clean Ge(100)-p(2×2) with buckled dimers, surface Ge atom (bonded to 3 Ge, and to N of the adsorbate; 0.6 Å below the adsorbate-free surface's top heavy atom; one of 2 alike) beside intact adsorbed SiH(NMe2)3, adsorption density 0.78 nm⁻² | r2SCAN on r2SCAN+rVV10 geometries | Bader charge of Ge (ground state): 0.24 e | Bader charge of Ge (with the core hole, counting its charge): 0.02 e | range of the initial-state Ge 3d5/2 shifts over the like atoms (highest less lowest): 0.12 eV
a-InZnO (In:Zn = 1:3), Zn atom (bonded to 4 O; 3.94 Å from the defect) at an O vacancy (charge +2; the missing O was bonded to 1 In and 3 Zn; nearest metals Zn at 2.4 Å, In at 2.4 Å, Zn at 2.5 Å, Zn at 2.7 Å and Zn at 2.9 Å) | HSE06 on r2SCAN geometries (remark: such values missed their lab check; a learned potential made the glass; the sign means little, as η is near 1) | quadrupole coupling C_Q of ⁶⁷Zn: -23.2 MHz
α-Al2O3 [R-3c, no. 167], complex of substitutional N on the O site and substitutional Si on the Al site, charge -1, spin 1/2, about C1 symmetry, nucleus: N with 1 Si at 1.68 Å and 3 Al at 1.85 to 1.96 Å, part of the defect, 1.68 Å from the atom with the most spin | DD-PBE0 on HSE06 geometries (remark: this charge is never the stable one) | isotropic ¹⁴N hyperfine coupling a: 20.0 MHz | axial ¹⁴N hyperfine coupling b (A∥ = a + 2b): 2.42 MHz | quadrupole coupling eQVzz/h of ¹⁴N: 1.03 MHz | net spin on the atom (in its Voronoi cell): 0.042 electrons
(101) surface of α-cristobalite SiO2 with a single-silanol density of 4.9 nm⁻², P atom (in a molecule with no bond to the surface; bonded to 3 C) of intact adsorbed PEt3, adsorption density 0.61 nm⁻² | r2SCAN ΔSCF on r2SCAN+rVV10 geometries (remark: not checked against measurements) | core-level P 2p3/2 binding-energy shift (relative to P bonded to 3 C in gaseous PEt3): 0.27 eV | initial-state part of the P 2p3/2 shift (relative to P bonded to 3 C in gaseous PEt3): 0.98 eV | final-state (screening) part of the P 2p3/2 shift (relative to P bonded to 3 C in gaseous PEt3): -0.71 eV